| compound | symmetry | theory | electronic permittivity | ionic permittivity | refractive index | birefringence | reflectance below the gap | electronic polarisability [Å³ per formula unit] |
|---|---|---|---|---|---|---|---|---|
| RbLaO2 | R-3m | r2SCAN | 3.53 | 15.2 | 1.88 | 0.152 | 0.093 | 8.64 |